Simulation summary

gas-phase reaction AlH2Me → AlHMe + H | PBE0-D3(BJ) | Al-H distance to the leaving ligand in the reactant: 1.589 Å | total Wiberg-Mayer bond order to the leaving ligand: 0.91 | relaxed force constant of the bond that breaks: 207 N/m | Bader charge on the leaving ligand in the reactant: -0.75 e | electronic dissociation energy to unrelaxed fragments: 350 kJ/mol
gas-phase reaction AlH2(NH2) → AlH(NH2) + H | PBE0-D3(BJ) | Al-H distance to the leaving ligand in the reactant: 1.582 Å | total Wiberg-Mayer bond order to the leaving ligand: 0.92 | relaxed force constant of the bond that breaks: 214 N/m | Bader charge on the leaving ligand in the reactant: -0.74 e | electronic dissociation energy to unrelaxed fragments: 354 kJ/mol